First-principles data

r2SCAN on HSE06 geometries gives Ni on B's site in BN [F-43m] (charge 0, spin 3/2, about Td symmetry, nucleus: B with 4 N at 1.56 to 1.57 Å, 4.44 Å from the atom with the most spin, mean of 12 alike) (remark: in a test radical the isotropic part was over 25% off the all-electron value) an isotropic ¹¹B hyperfine coupling a of -0.34 MHz and an axial ¹¹B hyperfine coupling b (A∥ = a + 2b) of 0.29 MHz.